DFT results

When ZnK2Rb2P2 in No. 166 ([1-100] axis strained uniaxially by +3.6%) is calculated with DFT-HSE06, the calculated bandgap energy is 1.4 eV.